Calculated properties

thortveitite-type In2Ge2O7 (C2/m), Pt substituting for In, 1 in 6
functional: HSE06
calculated largest Eg near the Fermi energy: 2.179 eV
calculated gap between the highest occupied and lowest unoccupied levels: 2.179 eV
net μ_spin per cell: 1 μB
highest spin magnetic moment among all atomic sites: 0.582 μB
observed: undoped In2Ge2O7 (C2/m): band gap = 4.43 eV

high-temperature hexagonal barium aluminum oxide, substitutional Cd impurity at the Al site (Cd(Al)), 1 out of 12
functional: HSE06
calculated largest Eg near the Fermi energy: 4.414 eV
calculated gap between the highest occupied and lowest unoccupied levels: 0.000 eV
net μ_spin per cell: 1 μB
highest spin magnetic moment among all atomic sites: 0.204 μB
observed: undoped BaAl2O4 (P63): band gap = 5.8 eV (approximate)